Calculations on Co<sub>4</sub>Ni<sub>15</sub>Al (P4/mmm, No. 123) with r2SCAN yield a saturation magnetization of 0.98 T and a spin polarization ratio at the Fermi level of -69 %.

Calculations on Ca2NiRhSi2 (P-4m2) with r2SCAN yield a saturation magnetization of 0.076 T and a spin polarization ratio at the Fermi level of 4 %.

With r2SCAN+U, we obtain for CePO<sub>4</sub> (P2<sub>1</sub>/c, No. 14) a saturation magnetization of 0.15 T.

Calculations on Ta<sub>5</sub>Co (Cmmm, No. 65) with r2SCAN yield a saturation magnetization of 0.090 T and a spin polarization ratio at the Fermi level of 14 %.

With r2SCAN+rVV10, we obtain for C<sub>16</sub>H<sub>32</sub>CoN<sub>2</sub>O<sub>16</sub>P<sub>4</sub> (P-1, No. 2) a saturation magnetization of 0.052 T.

Calculations on CoNi9Sb2 (P4/mmm) with r2SCAN yield a saturation magnetization of 0.32 T and a spin polarization ratio at the Fermi level of -70 %.

Calculations on CsUPuO<sub>6</sub> (Imma, No. 74) with r2SCAN+U yield a saturation magnetization of 0.20 T.

With r2SCAN+U, we obtain for SrAlPuO<sub>6</sub> (P-31c, No. 163) a saturation magnetization of 0.092 T.

Calculations on BaVF<sub>6</sub> (P-1, No. 2) with r2SCAN+U yield a saturation magnetization of 0.10 T.

With r2SCAN, we obtain for Ba<sub>2</sub>Sr<sub>3</sub>Al<sub>6</sub> (P-6m2, No. 187) a saturation magnetization of 0.006 T and a spin polarization ratio at the Fermi level of -12 %.

Calculations on Sr<sub>3</sub>InO (P6<sub>3</sub>/mmc, No. 194) with r2SCAN+rVV10 yield a saturation magnetization of 0.066 T and a spin polarization ratio at the Fermi level of -30 %.

With r2SCAN, we obtain for YbCo<sub>2</sub>Ge<sub>2</sub> (I4/mmm, No. 139) a saturation magnetization of 0.009 T and a spin polarization ratio at the Fermi level of -14 %.

With r2SCAN, we obtain for tau-phase U<sub>2</sub>Co<sub>21</sub>B<sub>6</sub> a saturation magnetization of 0.93 T and a spin polarization ratio at the Fermi level of -78 %.

With r2SCAN, we obtain for KEuCu<sub>2</sub>F<sub>8</sub> (I422, No. 97) a saturation magnetization of 0.56 T.

With r2SCAN+rVV10, we obtain for Na3LaCe2S6 (C2/m) a saturation magnetization of 0.079 T.

Calculations on FeTcF<sub>6</sub> (P-1, No. 2) with r2SCAN+U yield a saturation magnetization of 0.11 T.

Calculations on Sc<sub>4</sub>CoRu (P4/mmm, No. 123) with r2SCAN yield a saturation magnetization of 0.10 T and a spin polarization ratio at the Fermi level of 85 %.

With r2SCAN, we obtain for KCeP<sub>2</sub>S<sub>6</sub> (P2<sub>1</sub>/c, No. 14) a saturation magnetization of 0.047 T.

With r2SCAN, we obtain for SrRh<sub>2</sub>Sb<sub>2</sub> (I4/mmm, No. 139) a saturation magnetization of 0.093 T and a spin polarization ratio at the Fermi level of -7 %.

Calculations on Rb2HgNbBr6 (R-3m) with r2SCAN+rVV10 yield a saturation magnetization of 0.028 T.

With r2SCAN, we obtain for Nb<sub>18</sub>P<sub>3</sub>O<sub>50</sub> (P1, No. 1) a saturation magnetization of 0.012 T and a spin polarization ratio at the Fermi level of 59 %.

Calculations on Fe5Cu (Cmmm) with r2SCAN yield a saturation magnetization of 2.22 T and a spin polarization ratio at the Fermi level of -67 %.

With r2SCAN, we obtain for Sr<sub>3</sub>AlTi<sub>2</sub>O<sub>9</sub> (P-3m1, No. 164) a saturation magnetization of 0.064 T and a spin polarization ratio at the Fermi level of -51 %.

With r2SCAN, we obtain for Ni<sub>6</sub>AlGe (P4/mmm, No. 123) a saturation magnetization of 0.17 T and a spin polarization ratio at the Fermi level of -73 %.

Calculations on ScCrNbO<sub>6</sub> (P-31c, No. 163) with r2SCAN+U yield a saturation magnetization of 0.23 T.

With r2SCAN+U, we obtain for Ni4CoO8 (C2/m) a saturation magnetization of 0.27 T and a spin polarization ratio at the Fermi level of 100 %.

With r2SCAN, we obtain for MnAgAuZn (F-43m) a saturation magnetization of 0.78 T and a spin polarization ratio at the Fermi level of -26 %.

With r2SCAN+U, we obtain for TlSrMoF<sub>6</sub> (P-31c, No. 163) a saturation magnetization of 0.20 T.

Calculations on CsRbPuO<sub>3</sub> (C2/c, No. 15) with r2SCAN+U yield a saturation magnetization of 0.32 T.

With r2SCAN, we obtain for Fe3Zn4 (P63/m) a saturation magnetization of 1.02 T and a spin polarization ratio at the Fermi level of -19 %.

Calculations on Nb<sub>5</sub>Mn (P4/mmm, No. 123) with r2SCAN yield a saturation magnetization of 0.14 T and a spin polarization ratio at the Fermi level of -21 %.

Calculations on Rb<sub>4</sub>CeY<sub>3</sub>Te<sub>8</sub> (R-3m, No. 166) with r2SCAN+rVV10 yield a saturation magnetization of 0.019 T.